When Ca3Ni6PtB2 (R-3m) is calculated with DFT-r2SCAN, the Im ε_inter at ħω = 3 eV is 8.7 and the Im ε_inter at ħω = 5 eV is 6.6.
We ran r2SCAN + SOC on Ba2OTe (P4/nmm) and found that its SOC-induced valence-band spin splitting is 0.00 meV, its coefficient α of the SOC-induced valence-band spin splitting is 0.00 eV Å, its CB spin splitting is 0.00 meV and its conduction-band spin-splitting coefficient α is 0.00 eV Å.
We ran DFT-r2SCAN on Sc2RuZn (Fm-3m) and found that its volume-specific absorption cross-section σ_abs/V of a small sphere in H₂O (400–700 nm) is 16 μm²/μm³ and its volume-specific absorption cross-section σ_abs/V of a small sphere in H₂O (700–1350 nm) is 8.2 μm²/μm³.
We ran DFT-r2SCAN on TiIr2Zn (P4/mmm) and found that its atomic volume is 14.2 A^3/atom.
We ran DFT-r2SCAN on Sr2PdZn2P3 (P6_3/mmc) and found that its E_f is -0.94 eV/atom.
When Ti4Co2Ni3 (C2/m) is calculated with DFT-r2SCAN, the E_f is -0.30 eV/atom.
We ran r2SCAN+rVV10 on Na2PaU2S6 (C2/m) and found that its magnetic moment at the Pa site is 1.00 Bohr magnetons and its magnetic moment at the U site is 2.46 Bohr magnetons.
We ran DFT-r2SCAN on ScFe2C2 (Fddd) and found that its Bader partial charge averaged over Sc sites is 1.65 e, its Bader partial charge averaged over Fe sites is 0.49 e and its Bader partial charge averaged over C sites is -1.32 e.
We ran DFT-r2SCAN on EuMgPb (Pnma) (remark: metallic, and in good metals electrons carry most of the heat) and found that its Pugh ratio (K/G) is 1.43, its longitudinal sound velocity v_L is 3.18 km/s, its transverse speed of sound is 1.92 km/s, its average speed of sound is 2.12 km/s, its T_Debye is 205 K and its minimum lattice contribution to the thermal conductivity is 0.41 W m⁻¹ K⁻¹.
We ran DFT-r2SCAN on half-Heusler NbRuSb and found that its Sb 5p orbital occupancy per atom is 3.4 and its centroid of the occupied Sb 5p PDOS (E_VBM = 0) is -3.54 eV.
When LiMnNpO6 (P42nm) is calculated with DFT-HSE06, the computed smallest direct band-gap energy E_g,dir is 2.63 eV and the computed band gap including spin-orbit coupling is 2.19 eV.
When ZrBeSi (P6_3/mmc) is calculated with DFT-r2SCAN, the average Bader volume of Zr is 14.2 Å^3, the average Bader volume of Be is 3.7 Å^3 and the average Bader volume of Si is 25.6 Å^3.
When Li3MnFe2(BO3)3 (P1) is calculated with r2SCAN+U, the E_f is -2.30 eV/atom.
When PbEuTe2 (P4/mmm) is calculated with r2SCAN+rVV10 shifted to the HSE06 gap, the computed onset–gap separation (E_onset − E_gap) is 0.21 eV, the direct optical absorption onset E_onset at 10 μm⁻¹ is 1.69 eV, the direct absorption coefficient at 589 nm is 20 per μm and the ideal solar conversion efficiency of a 0.5 micron thick PV cell without phonon-assisted absorption is 26.8 %.
We ran DFT-HSE06 on CaTiOsO6 (C2) and found that its computed band gap is 1.48 eV.
When LaSbO4 (I4_1/a) is calculated with DFT-r2SCAN, the hull distance is 52 meV/atom, the cohesion energy is 5.50 eV/atom, the mass per unit volume is 6.25 g/cm³ and the formation energy with SOC is -2.523 eV/atom.